Computed values

Task: estimate the rMGGAC result for an atomically thin sheet of monoclinic ordered MoSSe0.5Te0.5 (Cm, No. 8) (1L).
Answer: mean electron mass 0.58 electron masses

Task: estimate the rVV10 result for monoclinic HfSn2S4Se2 (C2/m, No. 12) (remark: doubtful: the gap is so narrow that the bands may be inverted).
Answer: mean electron mass 0.88 electron masses

Q: What does PBEsol give for monoclinic MgPb2SnSe2S2 (P21/m, No. 11) (remark: doubtful: the gap is so narrow that the bands may be inverted)?
A: The mean electron mass is 0.23 electron masses.

Q: What does HSE06 give for In8Ga4Sb5P7 (C2)?
A: The mean electron mass is 0.06 electron masses.

Q: What does PBEsol give for tetragonal LiAgSc2Se4 (I-4, No. 82)?
A: The mean electron mass is 1.06 electron masses.

Q: What does PBEsol give for orthorhombic ordered RbI1.75Cl0.25 (Amm2, No. 38)?
A: The mean electron mass is 0.65 electron masses.

Task: estimate the LDA result for an atomically thin sheet of monoclinic CuTeSeCl (P21/c, No. 14) (3-layer slab) (remark: doubtful).
Answer: mean electron mass 2.18 electron masses

Q: What does PBEsol give for HgMg2Se2Te (P3m1)?
A: The mean electron mass is 0.07 electron masses.

Q: What does r2SCAN+D3(BJ) give for a sheet of W2S3Te (C2/m) (4 layers)?
A: The mean electron mass is 0.53 electron masses.

Q: What does LDA give for triclinic ordered Ba2SiTe2.5S1.5 (P1, No. 1)?
A: The mean electron mass is 0.65 electron masses.

Task: estimate the PBEsol result for monoclinic TlSO2F (P21/m, No. 11) (remark: doubtful).
Answer: mean electron mass 1.66 electron masses

Task: estimate the MGGAC result for triclinic AuSbS2 (P-1, No. 2).
Answer: mean electron mass 0.40 electron masses

Q: What does PBEsol give for monoclinic CuAgNb2O6 (P21, No. 4) (remark: doubtful)?
A: The mean electron mass is 0.86 electron masses.

Q: What does HSE06+D3(BJ) give for trigonal TeAsCl (P3m1, No. 156)?
A: The mean electron mass is 0.21 electron masses.

Task: estimate the SG4 result for Zn2Cd4S5Se (P1).
Answer: mean electron mass 0.12 electron masses

Q: What does LDA give for WMo2S6 (Cm) (remark: doubtful)?
A: The mean electron mass is 0.61 electron masses.